Computed values

formula  space group  case  method  remark  result
rhombohedral TaWMo4Al2  R-3m, No. 166  neutral aluminum on the molybdenum site (8-fold site), supercell of 32 atoms  DFT (r2SCAN)  -  mean outward shift of the defect site's first shell of neighbours 0.042 Å; largest shift of a host atom 0.059 Å
La2WN4  Fddd  -  PET-MAD-S 1.6+D3(BJ) (machine-learned potential)  -  energy of formation -1.48 eV/atom
hexagonal Sc2HfB6  P6/mmm, No. 191  neutral boron self-interstitial, vs. pure elements, 27 atoms/cell  rMS-RPBEl  doubtful: it includes the strain energy of another functional's geometry  defect formation energy 4.34 eV
Nb3Te  Pm-3n  Se substituting for Te, 12.5% Se  DFT (r2SCAN)  -  density of states within about 0.4 eV of the Fermi level 0.492 states/eV per atom
monoclinic LuSbI6  C2, No. 5  freestanding sheet, layer count 1  MACE-MPA-0+D3(BJ) (machine-learned potential)  -  cleavage energy 0.20 J/m2
orthorhombic Ni2PtAg5  Cmmm, No. 65  -  DFT (r2SCAN)  -  mean distance from Ni to its 12 nearest neighbours 2.789 Å
trigonal Sr3ScTa2O9  P-3m1, No. 164  -  hybrid DFT (HSE06)  -  density of states within about 0.4 eV of the Fermi level 0.175 states/eV per atom
trigonal ordered Ta0.5Nb0.5MoP2  P3m1, No. 156  neutral niobium self-interstitial, vs. pure elements, 48 atoms/cell  DFT (r2SCAN)  doubtful: it includes the strain energy of another functional's geometry  defect formation energy 6.38 eV